Calculated properties

crystal  system  theory  remark  result
α-cristobalite SiO₂(101) slab terminated by 4.9 single Si–OH groups per nm² of surface  etch step (*O)3SiF + CF2(g) → (*O)2SiF-CF2-*O (CF2 inserting into the Si-O back bond), simulation cell of 1.63 nm²  r2SCAN+rVV10  charges from the smooth valence density  Bader charge of the reacting Si atom at the transition state 3.24 e; Bader charge of the reacting O atom at the transition state -1.43 e; Bader charge of the reacting C atom at the transition state 1.18 e
β-Si₃N₄(0001) slab covered with 6.0 F/nm² and 6.0 NH/nm²  etch step (*N)2(*NH)SiF + HCl(g) → (*N)2SiClF···*NH2 (HCl adding across the Si-N back bond (to *NH)), simulation cell of 1.50 nm²  r2SCAN+rVV10  charges from the smooth valence density  Bader charge of the reacting Si atom at the transition state 3.12 e; Bader charge of the reacting N atom at the transition state -1.85 e; Bader charge of the reacting Cl atom at the transition state -0.73 e; Bader charge of the reacting H atom at the transition state 0.54 e